Simulation summary

We ran r²SCAN on S3Se2TeTi3 in R3, #146 (under 0.5 GPa) and found that its DOS within ~0.2 eV of EF is 0.258 states/eV per atom.
When rock-salt hafnium monocarbide ((111) biaxial strain, ε = +3%) is calculated with WC, the DOS within ~0.2 eV of EF is 0.151 states/eV per atom, the avg. Fermi velocity vF is 5.810 10⁵ m/s, the ΔE vs. the undeformed cell is 35.22 meV per atom and the mean in-plane stress (negative in compression) is 14.63 GPa.